Calculated properties

monoclinic Hf$_5$Zr$_3$S$_4$ in Cm by DFT (PBEsol) (remark: doubtful: the average over energy may be far from the value at the Fermi level itself, and can even change the other way) => N(E) within ~0.4 eV of E$_F$ 0.504 states/eV per atom
tetragonal Rh$_3$Pt$_{12}$Cu in P4/mmm by DFT (PBEsol) => N(E) within ~0.4 eV of E$_F$ 1.422 states/eV per atom, Voigt–Reuss–Hill shear modulus 93.61 GPa, VRH-averaged elastic modulus E 252.9 GPa, C11 375.7 GPa, C12 237.3 GPa, C13 235.8 GPa
tetragonal YB$_4$ in P4/mbm, Ca atom occupying an Y lattice site, 1 out of 8 by DFT (PBEsol) => N(E) within ~0.4 eV of E$_F$ 0.123 states/eV per atom
orthorhombic Y$_5$Rh$_2$Ag in Fmmm, Mg atom occupying an Ag lattice site, 1 out of 4 by r2SCAN+SOC => N(E) within ~0.4 eV of E$_F$ 0.862 states/eV per atom
ScHf3Ir12 in P4/mmm, neutral Ir vacancy (site 4 of 5), 32-atom cell by r2SCAN meta-GGA => N(E) within ~0.4 eV of E$_F$ 0.786 states/eV per atom
tetragonal Pa in I4/mmm by r2SCAN+rVV10 => N(E) within ~0.4 eV of E$_F$ 2.028 states/eV per atom
Zr2TiSn in P4/mmm, Ta substituting for Zr, 1 in 16 by DFT (PBEsol) => N(E) within ~0.4 eV of E$_F$ 1.179 states/eV per atom
orthorhombic SnGe$_9$ in Imm2 by DFT (PBEsol) (remark: doubtful: it relaxed to a cell whose proportions differ from the given one's by over 8%) => N(E) within ~0.4 eV of E$_F$ 0.055 states/eV per atom
tetragonal SrPdP in I4$_1$md, O atom occupying a P lattice site, 1 out of 10 by HSE06 hybrid DFT => N(E) within ~0.4 eV of E$_F$ 0.331 states/eV per atom
trigonal PtNiCu$_2$Al$_6$ in P3m1 by r2SCAN meta-GGA (remark: doubtful) => N(E) within ~0.4 eV of E$_F$ 0.184 states/eV per atom
PdTe2 in P-3m1 by LDA (VWN) => N(E) within ~0.4 eV of E$_F$ 0.500 states/eV per atom
trigonal Ti$_6$NO$_2$ in P-31m, neutral B interstitial, cell size N$_{atoms}$ = 27 by r2SCAN meta-GGA => N(E) within ~0.4 eV of E$_F$ 0.514 states/eV per atom